elementary step CH3C(CH)OH* + * → CH3C(CH)O* + H* on RuAl(100) with Al termination; r²SCAN+rVV10//rev-vdW-DF2 (remark: the same calculation in rev-vdW-DF2 missed its lab check); activation barrier from the adsorbed reactant 0.44 eV
formation of surface-bound Ta(N(CH3)2)2 and N(CH3)2 fragments from adsorbed Ta(N(CH3)2)3 on the (110) face of Al3Ta terminated by Al atoms; optB88-vdW//rev-vdW-DF2 (remark: this method puts whole depositions too far uphill); reaction energy (each species adsorbed separately) -0.14 eV
Cu(111) with adsorbed NCCHO; rev-vdW-DF2 (remark: this method missed its lab check); adsorption energy (negative if bound) -0.72 eV; formation energy (against NH3(g), CH4(g), H2O(g) and H2(g)) 5.11 eV
MoO((CH3)3CN) adsorbed on Mo(111); rev-vdW-DF2; Mo-O bond length within the adsorbate 1.97 Å
wurtzite Ga0.75Sc0.25N doped with 8.33% La on the cation sites, stress-free, single Ga32Sc12La4N48 special quasirandom structure, collective polarization reversal through the hexagonal-BN-like intermediate; DFT (PBEsol) (remark: the same calculation in r2SCAN+rVV10 missed its lab check; real films switch at far lower fields); intrinsic coercive field from the path's steepest slope (forward) 21.9 MV/cm; intrinsic coercive field from the path's steepest slope (backward) 22.2 MV/cm
bare C54-TiSi2(001), surface Ti atom (bonded to 8 Si, and to Cl of the adsorbate; 0.1 Å above the adsorbate-free surface's top heavy atom; one of 3 alike) beside intact adsorbed BCl3, coverage 0.64 per nm²; r²SCAN+rVV10 (remark: the thin slab distorts; the surface is metastable, as it has a lower form); shortest bond length Ti-Si 2.60 Å; longest bond length Ti-Si 2.90 Å; bond length Ti-Cl (to the adsorbate) 2.61 Å
gas-phase reaction e + GeCl(NH2)3 → NH2⁺ + GeCl(NH2)2 + 2e; B2GP-PLYP-D3(BJ)//ωB97X-D3(BJ) (remark: not checked against measurements); thermochemical threshold energy at 0 K 14.77 eV
gaseous NiCl2(tmeda), tmeda: tetramethylethylenediamine; ωB97M(2)//PBE0-D3(BJ); energy of the broken-symmetry singlet relative to the triplet 20.2 kJ/mol
alpha-Al2O3 (R-3c), Pd on Al's site, charge +1, no free-carrier scattering, 1e20 defects/cm³, averaged over directions; r²SCAN + T-matrix and Boltzmann transport (remark: this method missed its lab check on dopants that give free carriers; the defect's scattering is probably a little low); lattice thermal conductivity at 300 K (with only the defect's force-constant change) 36.9 W/(m K)
interstitial H in amorphous Ga2O3, 32 sampled sites that can trap electrons, Fermi level at the conduction band minimum; HISS (remark: a learned potential made the glass); share of sites whose stable charge is -1 97 %; share of sites whose stable charge is +1 3 %
gas-phase reaction Ti(NMe2)4(SMe2) → Ti(NMe2)4 + Me2S; ωB97M-V//PBE0-D3(BJ) (remark: not checked against measurements; a ligand is only loosely held); bond dissociation enthalpy at 298 K 18.2 kJ/mol; Gibbs energy of reaction at 298 K and 1 bar -27 kJ/mol; Gibbs energy of reaction at 500 K and 1 bar -61 kJ/mol; Gibbs energy of reaction at 700 K and 1 bar -95 kJ/mol
(Ca, Si)-codoped w-AlN with Ca on 16.7% and Si on 16.7% of cation sites, stress-free, single Al32Ca8Si8N48 special quasirandom structure, collective polarization reversal through the hexagonal-BN-like intermediate; r²SCAN+rVV10 (remark: not checked against measurements); switching barrier 319.7 meV per formula unit; energy of the reversed state relative to the start, with the dopants left in place -8.5 meV per formula unit; spontaneous polarization (half the charge switched along c) 127.6 μC/cm²
Au(111)/wz-Al0.67Sc0.33N(0001)/Au(111) heterostructure under short-circuit conditions, 8 cation planes thick, ordered alloy with zigzag chains of the rarer cation, fcc Au strained to fit the film, abrupt single-domain model, at the interface that the polarization points away from; r²SCAN+rVV10 (remark: not checked against measurements; an electrode reconstructed); areal density of contacts from the film's N to the electrode's Au 7.2 per nm²; shortest length of contacts from the film's N to the electrode's Au 2.21 Å; mean length of contacts from the film's N to the electrode's Au 2.23 Å; areal density of contacts from the film's Sc to the electrode's Au 3.6 per nm²; shortest length of contacts from the film's Sc to the electrode's Au 2.89 Å; mean length of contacts from the film's Sc to the electrode's Au 2.89 Å
ligand-transfer intermediate in the gas-phase reaction CoCl2 + AlH3 → CoHCl + AlH2Cl, quartet, with both the old and the new bonds; PW6B95-D3(BJ)//ωB97X-D3(BJ) (remark: not checked against measurements); enthalpy at 298 K relative to the separated reactants -150.9 kJ/mol
gaseous WCl, name: tungsten monochloride; ωB97X-D3(BJ); zero-point energy 0.024 eV; harmonic wavenumber 387 cm-1
amorphous In-Ga-Zn-O (In:Ga:Zn = 3:1:2), O atom (bonded to 1 In and 2 Zn; to 1 In and 3 Zn without the defect; 1.45 Å from the defect) at interstitial H (charge +1; as a hydroxyl; nearest metals Zn at 2.3 Å, Zn at 2.4 Å, In at 2.6 Å, In at 2.6 Å and In at 2.8 Å); LAK on r²SCAN geometries (remark: such values missed their lab check; a learned potential made the glass); quadrupole coupling C_Q of ¹⁷O 2.78 MHz
amorphous form of InGaZnO4, O atom (neighbours Ga at 1.95 Å (which has 3 O), Ga at 1.96 Å (5 O), In at 2.06 Å (4 O); 2.37 Å from the defect) at an O vacancy (charge 0; the missing O was bonded to 2 In, 1 Ga and 1 Zn; nearest metals Ga at 1.4 Å, In at 2.0 Å, Zn at 2.5 Å, In at 2.7 Å and Zn at 3.2 Å); r²SCAN ΔSCF (remark: not checked against measurements; a learned potential made the glass); core-level O 1s binding-energy shift (relative to its element's mean in the defect-free film) -0.19 eV
adlayer of tmm on Ru(0001), 1.02 nm² cell, tmm: trimethylenemethane; rev-vdW-DF2 (remark: a forced packing, past saturation; lies above a mixture of thinner and denser layers in rev-vdW-DF2); work function (4.9 per nm²) 4.46 eV; mean Bader charge per adsorbate (4.9 per nm²) -0.46 e
gaseous InO⁻, singlet, anion of: indium monoxide; ωB97X-D3(BJ); zero-point energy 0.045 eV; harmonic wavenumber 720 cm-1
the aqueous cleavage of the Si-O bond of SiF3-OSi(OSiH3)3 (a cluster model of SiO2) by acid hydrolysis with H3O⁺, 3 further explicit waters, etchant at 1 mol/L, associative path; r²SCAN-D4/SMD//B3LYP-D4 (remark: this method missed its lab check; probably too high, as the hydronium must stay beside the bond); Gibbs energy of the reactant complex relative to the separated reactants (25 °C) 36.2 kJ/mol; Gibbs energy of the first transition state relative to the separated reactants (Si-O forms, 25 °C) 54.3 kJ/mol; Gibbs energy of the first intermediate relative to the separated reactants (adduct, 25 °C) 44.6 kJ/mol; Gibbs energy of the second intermediate relative to the separated reactants (adduct, 25 °C) 51.3 kJ/mol; Gibbs energy of the third transition state relative to the separated reactants (H transfer, 25 °C) 53.1 kJ/mol; Gibbs energy of the third intermediate relative to the separated reactants (adduct, 25 °C) 49.0 kJ/mol
the gas-phase dissociation IrFCl → IrCl + F; CCSD(T)//ωB97X-D3(BJ) (remark: not checked against measurements); bond dissociation energy at 0 K 4.69 eV
bare CoSi2(111) slab whose topmost trilayer is Si–Co–Si, surface Si atom (bonded to 3 Co and 2 Si, and to Cl and Hf of the adsorbate; 0.1 Å below the adsorbate-free surface's top heavy atom; one of 2 alike) beside reacted HfCl4 (split into Cl3Hf (on Co and Si) and Cl (on Co and Si)), adsorption density 0.91 nm⁻²; r²SCAN on r²SCAN+rVV10 geometries (remark: other products may be lower); Bader charge of Si (ground state) 0.62 e; Bader charge of Si (with the core hole, counting its charge) -0.27 e
near-interfacial (V_O + NH) defect in a-SiO2/a-InGaZnO4 heterostructure model 2, 1.3 Å into the a-InGaZnO4 from interface 2; HSE06 hybrid DFT (remark: one site in one model; includes a wider rearrangement of the stack; its depth differs with its charge; this method missed its lab check); transition level above valence band of amorphous InGaZnO4 (+2/0) 1.49 eV
clean (110) surface of tungsten, Mo(CO)6 adsorbed on a full inhibitor layer of methanesulfonic acid (bound by MeSO3H → CH3SO3* + ½ H2; 6.1 per nm²), 1.48 nm² of surface per supercell; optB88-vdW//r²SCAN+rVV10 (remark: not checked against measurements); molecular adsorption energy (negative if bound) -0.47 eV